Simulation summary

According to r2SCAN ΔSCF on r2SCAN+rVV10 geometries, a surface Al atom (bonded to 9 Al, and to Cl of the adsorbate; 0.1 Å above the adsorbate-free surface's top heavy atom) beside reacted Si2Cl6 (split into Cl5Si2 (on Al) and Cl (on Al)) on Al(111) (clean surface) (coverage 0.91 per nm²) (remark: its lab check passed, but had no case like this; other products may be lower) has an Al 2p3/2 binding energy (referenced to the Fermi level, calibrated to one measured line) of 72.96 eV, an Al 2p3/2 binding energy shift relative to the substrate peak of 0.31 eV, an Al 2p3/2 XPS shift due to initial-state effects, measured from the substrate's own peak of 0.38 eV and a core-hole screening contribution to the Al 2p3/2 BE shift relative to the substrate signal of -0.07 eV. At the PBEsol ΔSCF on r2SCAN+rVV10 geometries level, a surface Al atom (bonded to 3 O, and to I of the adsorbate; 0.4 Å above the adsorbate-free surface's top heavy atom; one of 3 alike) beside intact adsorbed TiI4 on bare alpha-Al$_{2}$O$_{3}$ (0001) (coverage 0.73 per nm²) (remark: its lab check passed, but had no case like this; partly dissociated, with a bond stretched by over 18%; its calibration, in a metal, may not carry over; at best metastable, as a reacted form is lower) shows an Al 2p3/2 core ionization energy (relative to the vacuum level of the surface with no adsorbate, calibrated using one experimental peak) of 78.59 eV.